Calculated properties

LAK on r2SCAN geometries run on amorphous InGaZnO4 with a low mass density of 5.24 g cm⁻³, O atom (bonded to 2 In and 1 Ga; 3.11 Å from the defect) at an O vacancy (charge 0; the missing O was bonded to 2 In and 2 Zn; nearest metals In at 1.5 Å, Zn at 2.3 Å, In at 2.3 Å, Zn at 3.3 Å and Ga at 3.4 Å) (remark: such values missed their lab check; a learned potential made the glass) finished: nuclear quadrupole coupling constant C_Q of ¹⁷O = 4.71 MHz